Calculated properties

BaGa₂MgZn₂ (P-3m1)
functional: DFT-r2SCAN
unscreened plasma energy of free electrons: 4.65 eV
least unscreened plasma energy over polarisations: 3.87 eV
lowest plasmon: 10.98 eV
sunlight absorbed by an opaque piece: 42 %
daylight through a 10 nm film: 16 %
width of hyperbolic range: 0.00 eV

CaO₆PuRa₂ (C2/m)
functional: DFT-HSE06
computed band gap: 2.69 eV